At the hybrid DFT (HSE06) level, the (1 1 0) facet of SrSbO₂Cl in P2₁/m (t_film = 10.5 Å) shows a mean nearest-neighbour distance of 2.258 Å, a z_max − z_min of the slab's atomic positions of 9.828 Å and a smallest interatomic separation of 1.912 Å.
At the DFT (PBEsol) level, the (100) surface of Zr2CSi in Pmn21 (6.4 Å film) shows a mean nearest-neighbour distance of 2.138 Å, a z_max − z_min of the slab's atomic positions of 4.798 Å and a smallest interatomic separation of 1.944 Å.
At the hybrid DFT (HSE06) level, the (1 1 0) facet of HfCu₂Se₃ in C2/m (t_film = 7.5 Å) shows a mean nearest-neighbour distance of 2.393 Å, a z_max − z_min of the slab's atomic positions of 8.160 Å and a smallest interatomic separation of 2.335 Å.
According to DFT (r2SCAN), the (0 0 1) facet of VZrGe in I4/mmm (t_film = 7.2 Å) has a mean nearest-neighbour distance of 2.649 Å, a z_max − z_min of the slab's atomic positions of 4.635 Å and a smallest interatomic separation of 2.633 Å.
At the DFT (r2SCAN) level, the (0 0 1) facet of GaIrY in Pnma (t_film = 11.5 Å) shows a mean nearest-neighbour distance of 2.628 Å, a z_max − z_min of the slab's atomic positions of 10.40 Å and a smallest interatomic separation of 2.524 Å.
According to DFT (r2SCAN), the (010) surface of BaPt2AsSb in P21/m (4.6 Å film) has a mean nearest-neighbour distance of 2.701 Å, a z_max − z_min of the slab's atomic positions of 2.958 Å and a smallest interatomic separation of 2.485 Å.
At the DFT (r2SCAN) level, the (1 0 0) facet of Ni₂YSiP in I4mm (t_film = 3.9 Å) shows a mean nearest-neighbour distance of 2.304 Å, a z_max − z_min of the slab's atomic positions of 2.460 Å and a smallest interatomic separation of 2.205 Å.
At the DFT (PBEsol) level, the (100) surface of RuFeSi in Cmcm (5.7 Å film) shows a mean nearest-neighbour distance of 2.366 Å, a z_max − z_min of the slab's atomic positions of 4.027 Å and a smallest interatomic separation of 2.324 Å.
According to DFT (r2SCAN), the (1 0 0) facet of VNb₅ in C2/m (t_film = 9.7 Å) has a mean nearest-neighbour distance of 2.708 Å, a z_max − z_min of the slab's atomic positions of 7.787 Å and a smallest interatomic separation of 2.636 Å.
According to HSE06+D3, a 2D slab of Sn₂ZrSe₆ in R3̄ (layer number N = 1) has a mean nearest-neighbour distance of 2.702 Å, a thickness between the outermost atoms of 3.135 Å and an a-axis lattice constant of 6.615 Å.
According to DFT (r2SCAN), the (1 1 0) facet of Y₆AsN₂S₂ in C2/m (t_film = 5.3 Å) has a mean nearest-neighbour distance of 2.369 Å, a z_max − z_min of the slab's atomic positions of 4.084 Å and a smallest interatomic separation of 2.200 Å.
At the r2SCAN+D3(BJ) level, a sheet of V2CAs2 in R-3m (1 layer) shows a mean nearest-neighbour distance of 2.252 Å, a thickness between the outermost atoms of 6.049 Å and an a-axis lattice constant of 2.967 Å.
According to DFT (r2SCAN), the (1 1 0) facet of ordered PdGe₀.₅Si₀.₅ in P4mm (t_film = 14.5 Å) has a mean nearest-neighbour distance of 2.478 Å, a z_max − z_min of the slab's atomic positions of 12.45 Å and a smallest interatomic separation of 2.404 Å.
At the DFT (r2SCAN) level, the (1 0 0) facet of Sn₃AuBa in I4mm (t_film = 7.5 Å) shows a mean nearest-neighbour distance of 2.927 Å, a z_max − z_min of the slab's atomic positions of 5.241 Å and a smallest interatomic separation of 2.667 Å.
According to hybrid DFT (HSE06), the (1 0 0) facet of ordered PbSe₀.₇₅Te₀.₂₅ in P2₁/m (t_film = 10.1 Å) has a mean nearest-neighbour distance of 2.897 Å, a z_max − z_min of the slab's atomic positions of 8.687 Å and a smallest interatomic separation of 2.842 Å.
According to DFT (r2SCAN), the (1 1 1) facet of Ga₆NiLa₂ in Fm3̄m (t_film = 15.3 Å) has a mean nearest-neighbour distance of 2.628 Å, a z_max − z_min of the slab's atomic positions of 12.95 Å and a smallest interatomic separation of 2.466 Å.
At the DFT (r2SCAN) level, the (100) surface of HfTiNi2 in P21/m (14.2 Å film) shows a mean nearest-neighbour distance of 2.525 Å, a z_max − z_min of the slab's atomic positions of 12.10 Å and a smallest interatomic separation of 2.452 Å.
According to rev-vdW-DF2, a sheet of Tl2O in R-3m (1 layer) has a mean nearest-neighbour distance of 2.551 Å, a thickness between the outermost atoms of 3.057 Å and an a-axis lattice constant of 3.538 Å.
At the DFT (r2SCAN) level, the (0 1 0) facet of NiCr₄ in Fmmm (t_film = 5.8 Å) (remark: doubtful: the cells may be in different spin or electronic states, so their differences needn't come from the stated change) shows a mean nearest-neighbour distance of 2.401 Å, a z_max − z_min of the slab's atomic positions of 4.259 Å and a smallest interatomic separation of 2.381 Å.
At the DFT (PBEsol) level, the (101̄0) facet of InPt₂Tb in P6₃/mmc (t_film = 3.9 Å) shows a mean nearest-neighbour distance of 2.646 Å, a z_max − z_min of the slab's atomic positions of 2.447 Å and a smallest interatomic separation of 2.605 Å.
At the hybrid DFT (HSE06) level, the (0001) facet of V₂Mg₃O₈ in R3̄m (t_film = 13.7 Å) shows a mean nearest-neighbour distance of 1.745 Å, a z_max − z_min of the slab's atomic positions of 11.58 Å and a smallest interatomic separation of 1.662 Å.
According to hybrid DFT (HSE06), the (1 0 0) facet of Li₂RbF₃ in I4/mmm (t_film = 3.9 Å) has a mean nearest-neighbour distance of 1.964 Å, a z_max − z_min of the slab's atomic positions of 2.172 Å and a smallest interatomic separation of 1.785 Å.
At the HSE06+D3 level, a sheet of In5GaTeSe5 in Cm (2 layers) shows a mean nearest-neighbour distance of 2.612 Å, a thickness between the outermost atoms of 14.22 Å and an average layer-to-layer distance of 8.655 Å.
At the DFT (PBEsol) level, a thin (100)-oriented layer of Hf₅C₄N (film thickness ~11 Å, {310}-oriented with respect to the parent cubic axes, B in place of the outermost C) shows a mean nearest-neighbour distance of 2.212 Å, a thickness between the outermost atoms of 10.36 Å and a distance from a substituted site to the nearest host atom in the film of 2.299 Å.
At the DFT (r2SCAN) level, the (0 1 0) facet of Ga₂CuPd₃ in Ibam (t_film = 6.6 Å) shows a mean nearest-neighbour distance of 2.511 Å, a z_max − z_min of the slab's atomic positions of 4.191 Å and a smallest interatomic separation of 2.487 Å.
According to DFT (r2SCAN), the (100) surface of Ti2CoIn in C2/m (6.2 Å film) has a mean nearest-neighbour distance of 2.414 Å, a z_max − z_min of the slab's atomic positions of 5.277 Å and a smallest interatomic separation of 2.189 Å.
According to DFT (r2SCAN), the (101̄1) facet of AlB2-type MgB₂ (t_film = 12.7 Å) has a mean nearest-neighbour distance of 1.951 Å, a z_max − z_min of the slab's atomic positions of 11.02 Å and a smallest interatomic separation of 1.623 Å.
According to DFT (r2SCAN), the (1 0 0) facet of InCuAu in I4mm (t_film = 8.5 Å) has a mean nearest-neighbour distance of 2.712 Å, a z_max − z_min of the slab's atomic positions of 7.100 Å and a smallest interatomic separation of 2.634 Å.
At the DFT (PBEsol) level, a thin (010)-oriented layer of Ga₂IrO₆ (slab thickness of about 10 Å, indexed in the ordered cell, O atoms nearest the surface replaced with Se) shows a mean nearest-neighbour distance of 1.992 Å, a thickness between the outermost atoms of 11.10 Å and a distance from a substituted site to the nearest host atom in the film of 2.430 Å.
At the hybrid DFT (HSE06) level, the (0 1 0) facet of Cd₃Mg₂S₂Se₃ in Cm (t_film = 6.3 Å) shows a mean nearest-neighbour distance of 2.485 Å, a z_max − z_min of the slab's atomic positions of 4.686 Å and a smallest interatomic separation of 2.369 Å.
According to DFT (r2SCAN), the (0 1 0) facet of Ga₂Zn₆Mg in Immm (t_film = 11.1 Å) has a mean nearest-neighbour distance of 2.581 Å, a z_max − z_min of the slab's atomic positions of 10.01 Å and a smallest interatomic separation of 2.493 Å.
According to DFT (r2SCAN), the (0 1 0) facet of InAuPd₄ in C2/m (t_film = 5.9 Å) has a mean nearest-neighbour distance of 2.772 Å, a z_max − z_min of the slab's atomic positions of 3.912 Å and a smallest interatomic separation of 2.760 Å.